| Compound | Case | Method | Remark | Energy change on passivation, atoms exchanged with F2 molecules, Fermi level at midgap of amorphous InGaZnO4 (negative if exothermic) [eV] | E_reaction (passivation by HF, −1/2 H2) at EF = E_midgap of a-InGaZnO4, negative for exothermic [eV] |
|---|---|---|---|---|---|
| Sn on Ga's site with added F near the interface of amorphous Al2O3 on amorphous InGaZnO4 | 0.6 Å into the amorphous InGaZnO4 from interface 1 | HSE06 | one site in one model; not checked against measurements | -0.51 | 2.39 |